First-principles data

formula	case	method	remark	Mo 3d5/2 binding energy (referenced to the Fermi level, calibrated to one measured line) [eV]	Mo 3d5/2 relative binding energy (substrate line set to zero) [eV]
Mo(110), with half a layer of O in threefold hollows (2×1)	surface Mo atom (bonded to H, 2 O and 10 Mo; 1.1 Å below the adsorbate-free surface's top heavy atom) beside reacted B2H6 (split into B2H5 (on Mo and O) and H (on Mo)), coverage 0.89 per nm²	PBEsol ΔSCF on r2SCAN+rVV10 geometries	its lab check passed, but had no case like this; other products may be lower	228.25	0.35